DFT results

The (11-20) surface of MgBe2P2 (P-3m1) (12.7 Å film) was studied in HSEsol, where its electron affinity equals 3.7 eV.
O substituting for N (next to 3 Mg, 2 Ta and 1 Ti) in Mg4Ta3TiN8 (R-3m) (1 in 16) was studied in r²SCAN, where its lattice constant a equals 6.075 Å, its lattice constant c equals 15.38 Å, its mean distance from the doped site to its 6 nearest neighbours equals 2.215 Å and its change in volume per atom equals -0.111 %.
Within EAM (force field), intermetallic WCo2Ni (No. 119) (remark: without LO-TO splitting) is found to have a highest zone-center phonon frequency of 290 cm⁻¹.
Within SevenNet-0 (machine-learned potential), Ni substituting for Ag (8-fold site) in Mg5Ag4Cu (P4/mmm) (1 in 16) is found to have a substitution energy of 0.1 eV.